crystal  case  functional  remark  result
c-Si  substitutional Bi impurity neighboring interstitial C, charge +1, Cs symmetry, local vibrational mode: the 2nd highest of 3, mainly a stretch of Si-C  DFT-r2SCAN  -  harmonic wavenumber 951 cm-1; harmonic wavenumber (64-site cell, one k-point) 947 cm-1; harmonic wavenumber (¹³C in place of ¹²C at the defect's C) 923 cm-1; harmonic wavenumber (³⁰Si in place of ²⁸Si at a Si 1.74 Å from the defect's C) 944 cm-1
a-SiO2 (4.1 OH/nm²)  gain peak (mostly the umbrella of CH3 bonded to Si) in the infrared difference spectrum (after less before, reacting groups only, field normal to the surface, 20 cm-1 line width) of the step O-H* + SiMe3Cl → O-SiMe3* + HCl, 1.5 nm² supercell  r²SCAN+rVV10  such values missed their lab check in r2SCAN+rVV10; one small patch, and a learned potential made the glass; the product may have lower forms  harmonic wavenumber 1279 cm-1